HSE06 on r2SCAN geometries run on germanium (Fd-3m), slip by 1/2[1-10] on (111), on the shuffle plane, hole density nh = 10×10²⁰ /cm³ (free carriers) (remark: not checked against measurements; the cell has little or no gap) finished: unstable SFE with out-of-plane relaxation only = 1577 mJ/m²
PBEsol on r2SCAN geometries run on gallium(III) arsenide (F-43m), slip by 1/6[11-2] on (111), glide set, 3% normal compression of the slip plane, enthalpy-type fault energy at the fixed normal stress this strain produces (remark: not checked against measurements) finished: unstable SFE with out-of-plane relaxation only = 1429 mJ/m², GSFE at full slip (normal relaxation only) = 66.1 mJ/m²
HSE06 on r2SCAN geometries run on gallium antimonide (F-43m), slip by 1/2[1-10] on (111), on the shuffle plane, hole density nh = 10×10²⁰ /cm³ (free carriers) (remark: not checked against measurements; the cell has little or no gap) finished: unstable SFE with out-of-plane relaxation only = 1037 mJ/m²
PBEsol on r2SCAN geometries run on titanium mononitride (Fm-3m), slip by 1/2[1-10] on (110) (remark: not checked against measurements) finished: unstable SFE with out-of-plane relaxation only = 1549 mJ/m²
LDA on r2SCAN geometries run on stannic oxide (P42/mnm), slip by [100] on (001), interlayer distance across the slip plane: 1.60 Å (remark: not checked against measurements) finished: unstable stacking energy, atoms relaxed laterally as well as along the fault normal = 4381 mJ/m²
PBEsol on r2SCAN geometries run on zinc sulphide (F-43m), slip by 1/2[1-10] on (111), shuffle set, n = 10×10²⁰ cm⁻³ (remark: not checked against measurements) finished: unstable SFE with out-of-plane relaxation only = 786 mJ/m²
RPBE on r2SCAN geometries run on iridium (Fm-3m), slip by 1/6[11-2] on (111) (remark: not checked against measurements) finished: unstable SFE with out-of-plane relaxation only = 642 mJ/m², GSFE at full slip (normal relaxation only) = 358 mJ/m²
PBEsol on r2SCAN geometries run on zinc(II) selenide (F-43m), slip by 1/2[1-10] on (111), glide set (remark: not checked against measurements) finished: unstable SFE with out-of-plane relaxation only = 2475 mJ/m²